Calculated properties

formula  space group  case  functional  remark  result  experimental value
strontium copper oxide (SrCuO2)  Cmcm  -  r²SCAN  -  electronic density of states near the Fermi level (within about 0.4 eV) 0.176 states/eV per atom  -
Ag-Au-In compound AgAuIn2  P21/c  superlattice, 2/2 stacking  LDA  -  electronic density of states near the Fermi level (within about 0.4 eV) 0.330 states/eV per atom  -
AlGa2BP3Sb  P3m1  superlattice, 1/1 stacking  HSE06  -  electronic density of states near the Fermi level (within about 0.4 eV) 0.098 states/eV per atom  -
U-Co-Sn compound UCo4Sn  F-43m  -  HSE06  -  electronic density of states near the Fermi level (within about 0.4 eV) 0.511 states/eV per atom  -
Cu-In compound Cu3In  Pmmn  -  HISS  -  electronic density of states near the Fermi level (within about 0.4 eV) 0.246 states/eV per atom  -
MgZnPd6Cu4  P-3m1  2 + 2 superlattice  MS-B86bl  -  electronic density of states near the Fermi level (within about 0.4 eV) 0.284 states/eV per atom  -
GePbC  I41md  -  AM05  doubtful: the cell's symmetry or starting geometry may have kept it from a lower structure  electronic density of states near the Fermi level (within about 0.4 eV) 0.444 states/eV per atom  -
lithium yttrium copper phosphide (LiYCu2P2)  P-3m1  -  mBEEF  -  electronic density of states near the Fermi level (within about 0.4 eV) 0.063 states/eV per atom  -
Hf-Os-Al-In compound Hf4Os2Al3In3  P-3m1  superlattice, 2/2 stacking  r²SCAN  -  electronic density of states near the Fermi level (within about 0.4 eV) 0.591 states/eV per atom  -
Hf-Au-Al-In compound Hf4Au2AlIn  P4/mmm  superlattice, 1/1 stacking  TPSS  -  electronic density of states near the Fermi level (within about 0.4 eV) 0.833 states/eV per atom  -
manganese nickel selenide (MnNiSe2)  P-4m2  -  rev-vdW-DF2  -  electronic density of states near the Fermi level (within about 0.4 eV) 0.775 states/eV per atom  -
Ti2ON  P4/mmm  -  HSE06  -  electronic density of states near the Fermi level (within about 0.4 eV) 0.415 states/eV per atom  -
Cr6CoRh  Pm-3  1 + 1 superlattice  MS0  -  electronic density of states near the Fermi level (within about 0.4 eV) 0.794 states/eV per atom; spin polarization around the Fermi energy 18.54 %; maximum site-projected spin moment 1.352 μB  -
Ag-Au-Sn compound Ag3Au3Sn2  Pmn21  superlattice, 2/2 stacking  v2-sregTM  doubtful  electronic density of states near the Fermi level (within about 0.4 eV) 0.277 states/eV per atom  -
Ta5Ru  Cmmm  -  HISS  -  electronic density of states near the Fermi level (within about 0.4 eV) 0.617 states/eV per atom  -
AlB2-type vanadium diboride  -  -  LDA  -  electronic density of states near the Fermi level (within about 0.4 eV) 0.407 states/eV per atom  -
La4Pd4CuAg  Pmmm  1 + 1 superlattice  PBEsol  -  electronic density of states near the Fermi level (within about 0.4 eV) 0.717 states/eV per atom  -
TiSi2-type titanium digermanide  -  -  SCAN  -  electronic density of states near the Fermi level (within about 0.4 eV) 0.358 states/eV per atom  -
SnSiC  I-4m2  -  HSE06  -  electronic density of states near the Fermi level (within about 0.4 eV) 0.205 states/eV per atom  -
Cr2TiSe4  C2/m  -  vdW-DF2  -  electronic density of states near the Fermi level (within about 0.4 eV) 0.540 states/eV per atom; spin polarization around the Fermi energy 32.88 %; maximum site-projected spin moment 3.089 μB  -
Ti3Ge  Cmcm  -  WC  -  electronic density of states near the Fermi level (within about 0.4 eV) 0.976 states/eV per atom  -
GaAlIn2N3As  P3m1  superlattice, 2/2 stacking  r²SCAN  -  electronic density of states near the Fermi level (within about 0.4 eV) 0.062 states/eV per atom  -
Cu3Au-type Ni3Mn  -  -  PBEsol+SOC  -  electronic density of states near the Fermi level (within about 0.4 eV) 1.147 states/eV per atom; maximum site-projected spin moment 3.060 μB; maximum magnitude of the site-projected orbital moment 0.019 μB  ordered moment = 3.15 μB (for Mn, atomically ordered alloy, approximate value)
hafnium titanium aluminum nitride (HfTi2AlN)  Cmcm  -  optB86b-vdW  -  electronic density of states near the Fermi level (within about 0.4 eV) 0.581 states/eV per atom  -